Computed values

At the r2SCAN level, Cl bound to the Si vacancy in Ru1 Si1 (Pm-3m) (Cl coordinated by 8 Ru and 6 Si) shows a minimum Cl-Ru distance of 2.63 angstrom, a minimum Cl-Si distance of 2.95 angstrom and an off-center displacement of Cl from the vacancy at the nearest ideal Si site of 0.00 angstrom.

According to r2SCAN, Cl substituting for Al at the Σ5 (310)[001] symmetric tilt grain boundary in CsCl-type RuAl (3.55 solute atoms per nm²) has a shortest Cl–Ru interatomic distance of 2.38 angstrom, a shortest Cl–Al interatomic distance of 2.57 angstrom, a Bader charge on the chlorine solute of -0.68 e and an expansion normal to the boundary relative to the clean boundary of 0.13 angstrom.